First-principles data

Within MACE-MPA-0+D3(BJ) (machine-learned potential), SrH2PbO2Br2 in Cm is found to have a formation energy from the elements of -1.80 eV/atom. Li2NaP in R3m was studied in PBEsol, where its effective mass of electrons equals 0.17 m0. Ga2In2P3Sb in R3m was studied in r2SCAN+D3(BJ), where its N(E) within ~0.2 eV of E_F equals 0.022 states/eV per atom. Pd7Ti in I4/mmm (ε_biax = +2.4% in the (100) plane) was studied in EAM (force field), where its min. optical phonon freq. at Γ (imag. as negative) equals 68.40 cm-1. ordered Mg0.8Zn0.2O in Immm was studied in LDA, where its formation energy from the elements equals -2.87 eV/atom. Within PBEsol, SnGe2S6 in Fdd2 is found to have a formation energy from the elements of -0.35 eV/atom. Sn5S2Se2Te in R3m was studied in r2SCAN (remark: doubtful: the gap is so narrow that the bands may be inverted), where its effective mass of electrons equals 0.15 m0. SnCuZr in P-6m2 was studied in PBEsol, where its elastic tensor component C33 equals 167.0 GPa, its elastic tensor component C44 equals 76.69 GPa, its highest Γ-point phonon frequency of the simulation cell equals 223.5 cm-1, its intraband plasma frequency ω_p (isotropic average) equals 1.746 eV, its unscreened plasma energy in the basal plane equals 1.609 eV and its c-axis Drude plasma frequency equals 1.993 eV. Within r2SCAN, Pb5C4Ge in I-4m2 (ε_biax = +0.5% in the (001) plane) (remark: without LO-TO splitting) is found to have a highest optical phonon frequency at Γ of 505 cm-1. Be4CsP2As in P4/mmm was studied in PET-MAD-S 1.6 (machine-learned potential), where its Voigt–Reuss–Hill shear modulus equals 40.42 GPa, its Hill-averaged Young's modulus equals 96.45 GPa, its elastic tensor component C11 equals 146.3 GPa, its elastic tensor component C12 equals 5.73 GPa, its elastic tensor component C13 equals 24.20 GPa and its elastic tensor component C33 equals 80.72 GPa. CuPt2Y in P4/mmm was studied in r2SCAN, where its formation energy from the elements equals -0.86 eV/atom. Within r2SCAN, AlCu2ScO4 in P-3m1 (remark: doubtful) is found to have a mean κ_lat (T = 300 K) of 17.88 W/m-K, a c-axis phonon thermal conductivity κ_ph at T = 300 K of 25.26 W/m-K and an isotopically pure lattice thermal conductivity κ_pure at 300 K, averaged over x, y and z of 18.14 W/m-K. SnCd3Te4 in I-42m was studied in PET-OMAD-S (machine-learned potential) (remark: without LO-TO splitting), where its highest optical phonon frequency at Γ equals 146 cm-1. Sn2Mg in R-3m was studied in r2SCAN, where its Θ_D (elastic) equals 211.3 K. Zn2CdS2Te in P3m1 was studied in TASK, where its effective mass of electrons equals 0.22 m0. Within HSE06, ordered Mg0.8Zn0.2Se in R-3m is found to have a calculated band gap E_g of 1.83 eV.